gaseous InCl3 by r²SCAN+rVV10 -> E_dim per dimer (negative = bound) -1.41 eV